| formula | symmetry | system | theory | remark | mean distance from Li to 3 Si neighbours (for the defect's Li, 64-site cell, one k-point) [Å] |
|---|---|---|---|---|---|
| diamond cubic elemental silicon | Fd3̄m, #227 | Au(Si)–Liᵢ, charge state 0, C_3v symmetry | RPBE at r²SCAN's lattice | the ground state's spin is unsure | 2.462 |